According to ωB97M-V without VV10//ωB97X-D3(BJ), gaseous SeH(NEt2) (name: (diethylamido)hydridoselenium) has an electric dipole moment of 1.30 D. At the ωB97X-D3(BJ) level, gaseous Mo(SiHCl2)I3 shows an electric dipole moment of 2.42 D.